At the HSE06 level, the oxygen-zirconium pair ($\mathrm{O_{N}}$–$\mathrm{Zr_{Al}}$) in aluminum nitride (charge -1, spin 1/2, about Cs symmetry, nucleus: Al with 3 N at 1.93 to 1.96 Å, 2.7 Å from the atom with the most spin) (remark: the isotropic part lacks core polarization) shows an aluminum-27 A-tensor principal value closest to zero of -70.1 MHz, an intermediate-magnitude principal component of A(²⁷Al) of -77.6 MHz and an aluminum-27 A-tensor principal value with the largest magnitude of -89.8 MHz.